{"formula": "InGaZnO4", "sg": "P2/m", "case": "W on In's site next to a vacancy of In, Ga and Zn ordered in rows, charge +2, spin 1, on the In site with 6 O at a mean 2.19 Å and the In site with 6 O at a mean 2.19 Å, about C2 symmetry, nucleus: W with 6 O at 1.80 to 2.07 Å, part of the defect, 5.2 Å from the atom with the most spin", "xc": "PBEsol on HSE06 geometries", "remark": "transition-metal guests' couplings missed their lab check; the PAW potential made test molecules' isotropic parts too large; the isotropic part lacks core polarization", "¹⁸³W isotropic hyperfine coupling constant [MHz]": -0.03}